According to rev-vdW-DF2, Sc2Ge2Te5 (space group P-3m1, #164) (at 4 GPa) (remark: doubtful) has a m_e* of 0.44 m0.

At the WC level, a free-standing 2D crystal of ordered Hf0.5Zr0.5SnSe4 (on the lattice of HfZrSn2S8) shows a m_e* of 0.43 m0.

According to GLLB-SC, alpha-lead(II) fluoride (space group Pnma, #62) (+3.6% biaxial strain in the (001) plane) has a m_e* of 0.78 m0.

At the GGA-PBE level, BaPbTi2O6 (space group Pmm2) (remark: doubtful) shows a m_e* of 0.70 m0.